| crystal | system | method | remark | O 1s XPS binding energy shift (initial-state approximation) referenced to the mean of all O sites in the defect-free film [eV] | initial-state contribution to the O 1s binding energy shift, referenced to the same atom with no defect present [eV] |
|---|---|---|---|---|---|
| low-density a-InGaZnO4 (ρ = 5.24 g/cm³) | O atom (bonded to 3 In and 1 Zn; 2.84 Å from the defect) at interstitial H (charge -1; as H on metal; nearest metals In at 1.8 Å, In at 2.8 Å, Ga at 3.0 Å, Zn at 3.2 Å and In at 3.3 Å) | r2SCAN | not checked against measurements; a learned potential made the glass; usually not the lowest form at this charge; includes a lasting rearrangement of the glass; without the cell's charged background, about 0.2 eV higher per unit of positive charge; with the core hole its sign may differ | -0.15 | -0.38 |